First-principles data

Q: What does ωB97M-V/SMD//B3LYP-D4 give for the third transition state in the aqueous cleavage of the Hf-N bond of Hf(NH2)3-NHHf(NH2)3 (a cluster model of a nitrogen-rich nitride of Hf) by HF2⁻ (3 further explicit waters, etchant at 1 mol/L, a path on which the metal first binds the new group; at this point: Hf-F forms)?
A: The WBI(Hf–N_leaving) is 0.53, the q_IAO(central Hf) is 1.63 e, the q_IAO(leaving N) is -0.96 e and the WBI(Hf–F, forming) is 0.08.